## SrThF6 in Fm-3m
PET-MAD-S 1.6 (machine-learned potential) results
elastic tensor component C11: 136.4 GPa
elastic tensor component C12: 11.24 GPa
elastic tensor component C44: -0.29 GPa

## ScSeCl in #216
SevenNet-0+D3(BJ) (machine-learned potential) results
elastic tensor component C11: 139.7 GPa
elastic tensor component C12: 25.64 GPa
elastic tensor component C44: -2.13 GPa

## TiW2RuN4 in P-3m1
GGA-PBEsol results
remark: doubtful: the cell is unstable against strain in DFT
elastic tensor component C11: 593.7 GPa
elastic tensor component C12: 229.7 GPa
elastic tensor component C13: 196.6 GPa
elastic tensor component C33: 677.5 GPa
elastic tensor component C44: -513.8 GPa

## Rb2SnCl6 (rubidium hexachlorostannate) in #164
GGA-PBEsol results
elastic tensor component C11: 30.27 GPa
elastic tensor component C12: 9.58 GPa
elastic tensor component C13: 1.86 GPa
elastic tensor component C33: 11.49 GPa
elastic tensor component C44: -0.23 GPa

## ScLiO2 in #166
PBEsol+U results
remark: doubtful: the cell is unstable against strain in DFT
elastic tensor component C11: 221.0 GPa
elastic tensor component C12: 59.87 GPa
elastic tensor component C13: 46.97 GPa
elastic tensor component C33: 296.4 GPa
elastic tensor component C44: -16.43 GPa

## MoTi5N6 in P4/mmm
GFN1-xTB (tight binding) results
elastic tensor component C11: 323.3 GPa
elastic tensor component C12: 191.7 GPa
elastic tensor component C13: 143.6 GPa
elastic tensor component C33: 352.4 GPa
elastic tensor component C44: -111.8 GPa

## CsHF2 (cesium bifluoride) in #166
SevenNet-l3i5 (machine-learned potential) results
elastic tensor component C11: 33.69 GPa
elastic tensor component C12: 26.96 GPa
elastic tensor component C13: 24.60 GPa
elastic tensor component C33: 32.23 GPa
elastic tensor component C44: -1.87 GPa

## ScNbO4 in I41/a
GGA-PBEsol results
remark: doubtful: the cell is unstable against strain in DFT
elastic tensor component C11: 339.1 GPa
elastic tensor component C12: 138.4 GPa
elastic tensor component C13: 70.08 GPa
elastic tensor component C33: 245.7 GPa
elastic tensor component C44: 16.33 GPa